bond scission of adsorbed CH2CF2 that gives CHCF2* and H* on iridium (100) / RPBE//rev-vdW-DF2 (remark: not checked against measurements) / surface reaction energy ΔE, each adsorbate in its own cell: -0.06 eV
CH3CH2OH* dissociation to CH3CHOH* + H* on PF3/Mo(110) with 3.6 PF3 species/nm², surface cell area 1.12 nm² / rev-vdW-DF2 (remark: not checked against measurements) / surface reaction energy ΔE, each adsorbate in its own cell: -0.35 eV
reaction Me-amd* → CH3NC(CH3)NCH2* + H* on Al-terminated Ni2Al3(10-11), Me-amd: N,N'-dimethylacetamidinate / RPBE//rev-vdW-DF2 (remark: not checked against measurements) / surface reaction energy ΔE, each adsorbate in its own cell: -0.09 eV
dissociation of adsorbed AlHI into AlI* and H* on Al-terminated NiAl(100) / optB88-vdW//rev-vdW-DF2 (remark: this method puts whole depositions too far uphill) / surface reaction energy ΔE, each adsorbate in its own cell: -0.36 eV
reaction Rh(CH2CHCHCH2)(Cp)* → Rh(CH2CHCHCH2)* + (Cp)* on Rh(100) / r²SCAN+rVV10//rev-vdW-DF2 (remark: this method puts whole depositions too far uphill; an adsorbate's ring lies on the surface, and has nearly left its metal) / surface reaction energy ΔE, each adsorbate in its own cell: -0.73 eV
adsorbed SiH4 reacting with adsorbed F to give adsorbed SiH3 plus adsorbed HF on the ZrSi2(021) surface (axes c < a < b) terminated by Si / rev-vdW-DF2 (remark: not checked against measurements) / surface reaction energy ΔE, each adsorbate in its own cell: 0.25 eV
Si(110):F (1 F per top Si), etch step (*Si)(*SiF)2SiF + F2(g) → (*Si)(*SiF)SiF2 + *SiF2 (F2 breaking the Si-Si chain bond), 1.25 nm² surface cell / HSE06-D3(BJ)//r²SCAN+rVV10 with a ωB97M-V cluster correction (remark: not checked against measurements; the molecule's second half may instead land elsewhere or escape) / energy change on forming the product from the separated reactants: -7.06 eV
N2H4* → NH2NH* + H* on Ru(0001) at a MeCp precoverage of 1.9 nm⁻², surface cell area 1.59 nm² / rev-vdW-DF2 (remark: not checked against measurements) / surface reaction energy ΔE, each adsorbate in its own cell: -0.99 eV